DFT results

Compound	Symmetry	Method	Result
NbSi$_{5}$Mo$_{2}$Ru$_{4}$	I4/mmm, tetragonal	PET-OMAD-S (machine-learned potential)	shear modulus (Hill average) 95.36 GPa; Young's modulus (Hill average) 253.3 GPa; elastic constant C11 363.9 GPa; elastic constant C12 177.2 GPa; elastic constant C13 188.1 GPa; elastic constant C33 374.3 GPa
YTi2TaO8	I-4m2	PET-OMat-S+D3(BJ) (machine-learned potential)	shear modulus (Hill average) 55.46 GPa; Young's modulus (Hill average) 151.6 GPa; elastic constant C11 327.7 GPa; elastic constant C12 92.86 GPa; elastic constant C13 124.1 GPa; elastic constant C33 380.3 GPa
K$_{3}$Na$_{3}$O$_{2}$S	Cm, monoclinic	MACE-MPA-0 (machine-learned potential)	shear modulus (Hill average) 9.14 GPa; Young's modulus (Hill average) 23.70 GPa; highest zone-centre vibration of the computed cell 331.3 cm⁻¹; energy of mixing from K6O2S and Na6O2S in the P-31m structure -3.801 meV/atom; Poisson's ratio (Hill average) 0.296; longitudinal speed of sound in a polycrystal 4.136 km/s
Ga$_{2}$Al$_{3}$Sb$_{5}$	Imm2, orthorhombic	DFT-PBEsol	shear modulus (Hill average) 29.72 GPa; Young's modulus (Hill average) 75.13 GPa; Poisson's ratio (Hill average) 0.264; Vickers hardness (empirical estimate) 4.488 GPa; longitudinal speed of sound in a polycrystal 4.421 km/s